{"formula": "gaseous W(CO)5(SMe2)", "case": "name: pentacarbonyl(dimethyl sulfide)tungsten", "xc": "ωB97X-D3(BJ)", "Hirshfeld charge on W [e]": -0.03, "Hirshfeld q_min(CO ligand) [e]": -0.09, "highest net charge on an individual carbonyl ligand from Hirshfeld population analysis [e]": -0.02, "net Hirshfeld charge on the coordinated SMe₂ [e]": 0.26}
{"formula": "gaseous W(CO)5(SMe2)⁻", "case": "doublet, in loosely held pieces, anion of: pentacarbonyl(dimethyl sulfide)tungsten", "xc": "ωB97X-D3(BJ)", "Hirshfeld charge on W [e]": -0.04, "unpaired spin population on tungsten from Hirshfeld analysis": 0.33}